Simulation summary

the Ni adatom on Al-terminated D513 Ni2Al3(10-10) (most stable bulk-truncated termination) was studied in r2SCAN (remark: this method missed its lab check on pure metals' adatoms; a lower form of the defect may exist; uses lower magnetic states in which it wasn't relaxed), where its migration barrier (along [010]) equals 1.20 eV, its activation energy of diffusion, formation plus migration (along [010], stoichiometric crystal at 300 °C) equals 2.30 eV, its migration barrier (across [010]) equals 1.32 eV, its activation energy of diffusion, formation plus migration (across [010], stoichiometric crystal at 300 °C) equals 2.42 eV and its migration barrier counted from the lowest metastable state on its path (across [010]) equals 0.57 eV.

Within PBEsol, the Rh adatom on Al/Rh-terminated CsCl-type RhAl(110) (ideal cut) (remark: the same calculation in r2SCAN missed its lab check on pure metals' adatoms; uses lower magnetic states in which it wasn't relaxed) is found to have a migration barrier (along [001]) of 0.84 eV, an activation energy of diffusion, formation plus migration (along [001], stoichiometric crystal at 300 °C) of 3.02 eV, a migration barrier (across [001]) of 0.84 eV and an activation energy of diffusion, formation plus migration (across [001], stoichiometric crystal at 300 °C) of 3.02 eV.

Within PBEsol, the Ru surface vacancy on CsCl-structured RuAl(110) with mixed Al–Ru termination (non-reconstructed surface) (remark: the same calculation in r2SCAN missed its lab check on pure metals' adatoms; uses lower magnetic states in which it wasn't relaxed) is found to have a migration barrier (along [001]) of 1.78 eV, an activation energy of diffusion, formation plus migration (along [001], stoichiometric crystal at 300 °C) of 2.19 eV, a migration barrier (across [001]) of 1.81 eV and an activation energy of diffusion, formation plus migration (across [001], stoichiometric crystal at 300 °C) of 2.22 eV.

Vacancy-assisted Co migration in NbC (Fm-3m, #225) (Nb-site substitutional–vacancy pair, vacancy also on the Nb site) was studied in optB86b-vdW on r²SCAN geometries (remark: not checked against measurements; a lower path may be missing; activation energies built on it missed their lab check), where its migration barrier (in all three dimensions) equals 3.76 eV and its top of the highest hop in which the guest moves (above the lowest guest-vacancy pair) equals 1.08 eV.